Computed values

LAK ΔSCF on r2SCAN geometries predicts that a hydroxyl's O at interstitial H (charge +1) in InGaZnO4 in a low-density amorphous state at 5.53 g/cm³ (remark: a learned potential made the glass; without the cell's charged background, about 0.2 eV higher per unit of positive charge; some sites aren't minima in HSE06; some sites include a lasting rearrangement of the glass) has a ΔEB(O 1s) relative to the O average in the defect-free film (mean of 32 sites) of 1.71 eV, a minimum ΔEB(O 1s) over 32 sites, referenced to the mean for O in the defect-free film of 0.71 eV, an O 1s core-level binding energy shift relative to the O average in the defect-free film (maximum over 32 sites) of 2.68 eV, an O 1s core-level binding energy shift relative to the O average in the defect-free film, averaged over the 5 sites bonded to 1 Ga and 2 Zn of 2.27 eV, an avg. ΔBE(O 1s) (4 sites bonded to 2 In, vs. mean O BE of the defect-free film) of 1.40 eV and an O 1s core-level binding energy shift relative to the O average in the defect-free film, averaged over the 5 sites bonded to 2 In and 1 Zn of 1.52 eV.